Simulation summary

[harmonic transition-state theory on optB88-vdW//rev-vdW-DF2] the reaction CCC* → C2* + C* on Ru(10-11) (remark: the same calculation in rev-vdW-DF2 missed its lab check on barriers): log₁₀ of the forward rate constant kf (s⁻¹) at 200 °C = 4.3, log₁₀ of the forward rate constant kf (s⁻¹) at 300 °C = 5.9, log₁₀ of the forward rate constant kf (s⁻¹) at 400 °C = 7.0, log₁₀(k_−1/s⁻¹), reverse step, per site with θ = 1 for each reacting adsorbate, T = 300 °C = 0.5
[harmonic transition-state theory on optB88-vdW//rev-vdW-DF2] the reaction C2H5* → CH3CH* + H* on Al-terminated γ-TiAl(110) (remark: the same calculation in rev-vdW-DF2 missed its lab check on barriers): log₁₀ of the forward rate constant kf (s⁻¹) at 200 °C = 4.9, log₁₀ of the forward rate constant kf (s⁻¹) at 300 °C = 6.2, log₁₀ of the forward rate constant kf (s⁻¹) at 400 °C = 7.1, log₁₀(k_−1/s⁻¹), reverse step, per site with θ = 1 for each reacting adsorbate, T = 300 °C = 2.2
[harmonic transition-state theory on rev-vdW-DF2] elementary step B2* → 2 B* on CoSi(100) with mixed Co/Si termination (remark: this method missed its lab check on barriers; the surface itself rearranges; the saddle has no imaginary mode on a rigid slab; a lower path, on which other bonds change too, may exist; the barrier may be far too high, as the path may not begin at the reactant's lowest pose): log₁₀ of the forward rate constant kf (s⁻¹) at 200 °C = -8.4, log₁₀ of the forward rate constant kf (s⁻¹) at 300 °C = -4.6, log₁₀ of the forward rate constant kf (s⁻¹) at 400 °C = -2.0
[harmonic transition-state theory on optB88-vdW//rev-vdW-DF2] the reaction CH2OH* → CHOH* + H* on Al-terminated Al3Ta(110) (remark: the same calculation in rev-vdW-DF2 missed its lab check on barriers): log₁₀ of the forward rate constant kf (s⁻¹) at 200 °C = -3.2, log₁₀ of the forward rate constant kf (s⁻¹) at 300 °C = -0.5, log₁₀ of the forward rate constant kf (s⁻¹) at 400 °C = 1.5, log₁₀(k_−1/s⁻¹), reverse step, per site with θ = 1 for each reacting adsorbate, T = 300 °C = 8.1
[harmonic transition-state theory on optB88-vdW//rev-vdW-DF2] CH3CH2CH3* → CH3CH2CH2* + H* on Ni/Si-terminated NiSi(111) (remark: the same calculation in rev-vdW-DF2 missed its lab check on barriers): log₁₀ of the forward rate constant kf (s⁻¹) at 200 °C = -0.6, log₁₀ of the forward rate constant kf (s⁻¹) at 300 °C = 1.6, log₁₀ of the forward rate constant kf (s⁻¹) at 400 °C = 3.2, log₁₀(k_−1/s⁻¹), reverse step, per site with θ = 1 for each reacting adsorbate, T = 300 °C = -5.1, log10 of the fraction of gas-phase collisions with the surface that lead to reaction at 300 °C = -10.0
[harmonic transition-state theory on optB88-vdW//rev-vdW-DF2] CNH* → NH* + C* on Si-terminated tetragonal MoSi2(112) (remark: the same calculation in rev-vdW-DF2 missed its lab check on barriers; the barrier may be too low, as DFT didn't follow the whole path): log₁₀ of the forward rate constant kf (s⁻¹) at 200 °C = 3.6, log₁₀ of the forward rate constant kf (s⁻¹) at 300 °C = 5.4, log₁₀ of the forward rate constant kf (s⁻¹) at 400 °C = 6.6
[harmonic transition-state theory on rev-vdW-DF2] BHBr(a) → BH(a) + Br(a) on the Mo(110) facet (remark: this method missed its lab check on barriers): log₁₀ of the forward rate constant kf (s⁻¹) at 200 °C = 11.4, log₁₀ of the forward rate constant kf (s⁻¹) at 300 °C = 11.6, log₁₀ of the forward rate constant kf (s⁻¹) at 400 °C = 11.7, log₁₀(k_−1/s⁻¹), reverse step, per site with θ = 1 for each reacting adsorbate, T = 300 °C = 3.7
[harmonic transition-state theory on rev-vdW-DF2] the reaction Ta(HBr)NBr3* → TaNBr3* + HBr* on N-terminated ε-TaN(10-11) (remark: this method missed its lab check on barriers; the saddle has no imaginary mode on a rigid slab): log₁₀ of the forward rate constant kf (s⁻¹) at 200 °C = 6.9, log₁₀ of the forward rate constant kf (s⁻¹) at 300 °C = 8.0, log₁₀ of the forward rate constant kf (s⁻¹) at 400 °C = 8.7, log₁₀(k_−1/s⁻¹), reverse step, per site with θ = 1 for each reacting adsorbate, T = 300 °C = -0.7
[harmonic transition-state theory on optB88-vdW//rev-vdW-DF2] CHCHCHCHCH* + O* → CHCHCHCHC* + OH* on Rh(111) (remark: the same calculation in rev-vdW-DF2 missed its lab check on barriers): log10 of the forward rate constant in site⁻¹ s⁻¹ at 200 °C and unit coverages = 0.3, log10 of the forward rate constant in site⁻¹ s⁻¹ at 300 °C and unit coverages = 2.6, log10 of the forward rate constant in site⁻¹ s⁻¹ at 400 °C and unit coverages = 4.2, log₁₀(k_−1/s⁻¹), reverse step, per site with θ = 1 for each reacting adsorbate, T = 300 °C = 2.7
[harmonic transition-state theory on r2SCAN+rVV10//rev-vdW-DF2] the reaction cyclo[CCHCHCHCHCH]* → cyclo[CCCHCHCHCH]* + H* on Si-terminated C54-TiSi2(111) (remark: the same calculation in rev-vdW-DF2 missed its lab check on barriers): log₁₀ of the forward rate constant kf (s⁻¹) at 200 °C = 0.3, log₁₀ of the forward rate constant kf (s⁻¹) at 300 °C = 2.5, log₁₀ of the forward rate constant kf (s⁻¹) at 400 °C = 4.0, log₁₀(k_−1/s⁻¹), reverse step, per site with θ = 1 for each reacting adsorbate, T = 300 °C = 1.0
[harmonic transition-state theory on RPBE//rev-vdW-DF2] reaction cyclo[CH(Si)CHCHCHCH]* → (Cp)* + Si* on Si-terminated CoSi2(111): log₁₀ of the forward rate constant kf (s⁻¹) at 200 °C = 3.1, log₁₀ of the forward rate constant kf (s⁻¹) at 300 °C = 4.7, log₁₀ of the forward rate constant kf (s⁻¹) at 400 °C = 5.9, log₁₀(k_−1/s⁻¹), reverse step, per site with θ = 1 for each reacting adsorbate, T = 300 °C = 10.3
[harmonic transition-state theory on optB88-vdW//rev-vdW-DF2] fragmentation of surface-bound Mo(NH)(OH)Cl into surface-bound Mo(NH)Cl and OH on the (001) face of beta-Mo2N terminated by molybdenum and nitrogen (remark: the same calculation in rev-vdW-DF2 missed its lab check on barriers): log₁₀ of the forward rate constant kf (s⁻¹) at 200 °C = 6.5, log₁₀ of the forward rate constant kf (s⁻¹) at 300 °C = 7.6, log₁₀ of the forward rate constant kf (s⁻¹) at 400 °C = 8.4, log₁₀(k_−1/s⁻¹), reverse step, per site with θ = 1 for each reacting adsorbate, T = 300 °C = 9.6